First-principles data

Q: What does HSE06 ΔSCF on r2SCAN geometries give for a Zn atom (with a share of the trapped electrons; neighbours O at 1.97 and 2.07 Å; H at 2.02 Å; nearest metal In at 2.75 Å; 1.91 Å from the defect) at an O vacancy holding one H (charge -1; as H on metal; the missing O was bonded to 1 Ga and 2 Zn; nearest metals Ga at 1.7 Å, Zn at 1.9 Å, Zn at 2.1 Å, Ga at 3.2 Å and Ga at 3.6 Å) in a-InGaZnO4 (remark: not checked against measurements; a learned potential made the glass; it may ionize in a larger cell; metals trap two of the electrons, and in HSE06 such forms are almost never as stable as charge +1; without the cell's charged background, about 0.2 eV higher per unit of positive charge)?
A: The ΔEB(Zn 2p) with respect to the pristine-film Zn average is 0.15 eV.

Task: estimate the r2SCAN ΔSCF result for a Zn atom (neighbours O at 1.93, 1.96, 2.16 and 2.30 Å; H at 1.63 Å; nearest metal Zn at 2.55 Å; 1.63 Å from the defect) at interstitial H (charge -1; as H on metal; nearest metals Zn at 1.6 Å, Zn at 1.8 Å, Zn at 1.8 Å, Zn at 2.5 Å and Zn at 3.3 Å) in amorphous InZnO_x (In/Zn = 1/3) (remark: not checked against measurements; a learned potential made the glass; usually not the lowest form at this charge; without the cell's charged background, about 0.2 eV higher per unit of positive charge).
Answer: ΔEB(Zn 2p) with respect to the pristine-film Zn average 0.04 eV

Task: estimate the PBEsol ΔSCF on HSE06 geometries result for a Zn atom (bonded to 5 O at 1.96 to 2.28 Å; 0.3 Å into the amorphous InGaZnO4 from the interface) in a stack of SiO2 on InGaZnO4 (both amorphous) (remark: atoms' shifts narrowly missed their lab check; one small model of the interface).
Answer: ΔBE(Zn 2p) vs. the amorphous InGaZnO4 interior mean -0.01 eV, Zn 2p binding energy shift without final-state screening, measured from the average line inside the amorphous InGaZnO4 -0.29 eV and total minus initial-state Zn 2p core-level shift (both relative to the mean line inside the amorphous InGaZnO4) 0.28 eV

Task: estimate the LAK ΔSCF on r2SCAN geometries result for a Zn atom (with a share of the trapped electrons; neighbours O at 1.92 and 1.93 Å; nearest metal Zn at 2.44 Å; 4.16 Å from the defect) at interstitial H (charge -1; as a hydroxyl; nearest metals Ga at 2.4 Å, Zn at 2.4 Å, Zn at 2.7 Å, Zn at 3.1 Å and Zn at 3.2 Å) in amorphous GaZnO_x (Ga/Zn = 1/1) (remark: not checked against measurements; a learned potential made the glass; metals trap two of the electrons, and in HSE06 such forms are almost never as stable as charge +1; includes a lasting rearrangement of the glass; without the cell's charged background, about 0.2 eV higher per unit of positive charge).
Answer: ΔEB(Zn 2p) with respect to the pristine-film Zn average 0.34 eV

Q: What does LAK ΔSCF on r2SCAN geometries give for a Zn atom (with a share of the trapped electrons; neighbours O at 1.99, 2.01 and 2.05 Å; nearest metal Zn at 2.64 Å; 1.55 Å from the defect) at an O vacancy (charge 0; the missing O was bonded to 1 In and 3 Zn; nearest metals Zn at 1.5 Å, Zn at 1.7 Å, Zn at 1.7 Å, Zn at 2.7 Å and In at 3.0 Å) in amorphous InZnO_x (In/Zn = 1/1) (remark: not checked against measurements; a learned potential made the glass; it may ionize in a larger cell; includes a lasting rearrangement of the glass)?
A: The ΔEB(Zn 2p) with respect to the pristine-film Zn average is -0.06 eV.

Q: What does r2SCAN ΔSCF give for a random atom in amorphous Ga-Zn oxide (Ga:Zn = 2:1) (defect-free) (remark: not checked against measurements; a learned potential made the glass)?
A: The Eb(Zn 2p, highest of 4 sites) − Eb(Zn 2p, defect-free film mean) is 0.11 eV and the 1-sigma scatter of the zinc 2p core-electron binding energy shift (ΔCEBE) across 4 sites is 0.12 eV.

Q: What does LAK ΔSCF on r2SCAN geometries give for a Zn atom (neighbours O at 1.93, 1.94, 1.95 and 2.09 Å; nearest metal Zn at 2.68 Å; 3.91 Å from the defect) at interstitial H (charge +1; as a hydroxyl; nearest metals Zn at 2.4 Å, Zn at 2.5 Å, Zn at 2.6 Å, Zn at 2.6 Å and Zn at 2.7 Å) in amorphous InZnO_x (In/Zn = 1/5) (remark: not checked against measurements; a learned potential made the glass; includes a lasting rearrangement of the glass; without the cell's charged background, about 0.2 eV higher per unit of positive charge)?
A: The ΔEB(Zn 2p) with respect to the pristine-film Zn average is -0.10 eV.

Q: What does r2SCAN ΔSCF give for Ag_Zn–V_O in wurtzite ZnO (charge +1, atom: Zn with 3 O at 1.89 to 1.91 Å, 2.3 Å from the defect) (remark: such values missed their lab check, which had only other elements)?
A: The ΔEB(Zn 2p) relative to the perfect crystal is 1.20 eV, the Zn 2p initial-state CLS vs. defect-free bulk is 1.63 eV and the final-state term of the Zn 2p CLS (referenced to the defect-free bulk) is -0.43 eV.

Task: estimate the LAK ΔSCF on r2SCAN geometries result for a Zn atom (neighbours O at 1.90, 1.97 and 2.02 Å; H at 1.72 Å; nearest metal Zn at 2.75 Å; 1.72 Å from the defect) at an O vacancy holding one H (charge -1; as H on metal; the missing O was bonded to 1 In and 2 Zn; nearest metals Zn at 1.8 Å, Zn at 2.0 Å, In at 2.2 Å, In at 3.2 Å and Zn at 3.3 Å) in amorphous In-Zn oxide (In:Zn = 1:2) (remark: not checked against measurements; a learned potential made the glass; it may ionize in a larger cell; metals trap two of the electrons, and in HSE06 such forms are almost never as stable as charge +1; without the cell's charged background, about 0.2 eV higher per unit of positive charge).
Answer: ΔEB(Zn 2p) with respect to the pristine-film Zn average 0.19 eV

Q: What does LAK ΔSCF on r2SCAN geometries give for a Zn atom (neighbours O at 1.92, 1.94, 2.04 and 2.13 Å; nearest metal Ga at 3.02 Å) in amorphous In-Ga-Zn oxide (In:Ga:Zn = 3:2:1) (defect-free, quenched sample 2) (remark: not checked against measurements; a learned potential made the glass)?
A: The ΔEB(Zn 2p) with respect to the pristine-film Zn average is 0.25 eV.

Task: estimate the LAK ΔSCF on r2SCAN geometries result for a Zn atom (neighbours O at 1.94, 2.05, 2.09, 2.16 and 2.20 Å; nearest metal Zn at 2.75 Å) in non-crystalline In–Ga–Zn oxide with [In]:[Ga]:[Zn] = 1:3:6 (quenched, defect-free, sample ID 2) (remark: not checked against measurements; a learned potential made the glass).
Answer: ΔEB(Zn 2p) with respect to the pristine-film Zn average 0.02 eV

Task: estimate the LAK ΔSCF on r2SCAN geometries result for a Zn atom (neighbours O at 2.03, 2.06, 2.11 and 2.12 Å; H at 1.77 Å; nearest metal In at 2.99 Å; 1.77 Å from the defect) at interstitial H (charge -1; as H on metal; nearest metals Zn at 1.8 Å, In at 1.8 Å, In at 2.8 Å, Ga at 2.9 Å and In at 3.0 Å) in amorphous In-Ga-Zn oxide (In:Ga:Zn = 4:1:1) (remark: not checked against measurements; a learned potential made the glass; usually not the lowest form at this charge; without the cell's charged background, about 0.2 eV higher per unit of positive charge).
Answer: ΔEB(Zn 2p) with respect to the pristine-film Zn average -0.10 eV

Q: What does r2SCAN ΔSCF give for a Zn atom (with a share of the trapped electrons; neighbours O at 1.97, 2.09 and 2.11 Å; nearest metal Zn at 2.42 Å; 1.53 Å from the defect) at an O vacancy holding one H (charge -1; as H on metal; the missing O was bonded to 4 Zn; nearest metals Zn at 1.5 Å, Zn at 1.7 Å, In at 2.1 Å, Zn at 2.7 Å and Zn at 3.3 Å) in non-crystalline In–Ga–Zn oxide with [In]:[Ga]:[Zn] = 1:1:4 (remark: not checked against measurements; a learned potential made the glass; it may ionize in a larger cell; metals trap two of the electrons, and in HSE06 such forms are almost never as stable as charge +1; without the cell's charged background, about 0.2 eV higher per unit of positive charge)?
A: The ΔEB(Zn 2p) with respect to the pristine-film Zn average is -0.28 eV.

Q: What does HSE06 ΔSCF give for a Zn atom (bonded to 4 O at 1.96 to 2.04 Å; 1.9 Å from the defect's centre; 1.2 Å into the amorphous HfO2 from the interface) at an O vacancy with added 2 F (charge +2; 0.9 Å into the amorphous HfO2 from the interface) in a stack of HfO2 on InGaZnO4 (both amorphous) (remark: atoms' shifts narrowly missed their lab check; one small model of the interface; includes a wider rearrangement of the stack; atoms move off their sites; the band offset between the layers probably has the wrong sign)?
A: The Zn 2p core-level shift with respect to the mean binding energy in the interior of a-InGaZnO4 without the defect is 0.18 eV.

Q: What does LAK ΔSCF on r2SCAN geometries give for a Zn atom (with a share of the trapped electrons; neighbours O at 1.97, 2.01 and 2.03 Å; nearest metal In at 2.56 Å; 4.76 Å from the defect) at interstitial H (charge -1; as a hydroxyl; nearest metals In at 2.2 Å, Zn at 2.4 Å, Zn at 2.5 Å, In at 2.5 Å and In at 2.9 Å) in non-crystalline In–Ga–Zn oxide with [In]:[Ga]:[Zn] = 5:1:6 (remark: not checked against measurements; a learned potential made the glass; metals trap two of the electrons, and in HSE06 such forms are almost never as stable as charge +1; includes a lasting rearrangement of the glass; without the cell's charged background, about 0.2 eV higher per unit of positive charge)?
A: The ΔEB(Zn 2p) with respect to the pristine-film Zn average is 0.04 eV.

Q: What does LAK ΔSCF on r2SCAN geometries give for a Zn atom (with a share of the trapped electrons; neighbours O at 1.95, 1.98 and 1.98 Å; nearest metal Zn at 2.59 Å; 2.32 Å from the defect) at interstitial H (charge -1; as a hydroxyl; nearest metals Zn at 2.3 Å, Zn at 2.4 Å, Ga at 2.6 Å, Ga at 2.6 Å and Ga at 2.9 Å) in amorphous Ga-Zn oxide (Ga:Zn = 1:2) (remark: not checked against measurements; a learned potential made the glass; metals trap two of the electrons, and in HSE06 such forms are almost never as stable as charge +1; without the cell's charged background, about 0.2 eV higher per unit of positive charge)?
A: The ΔEB(Zn 2p) with respect to the pristine-film Zn average is 0.21 eV.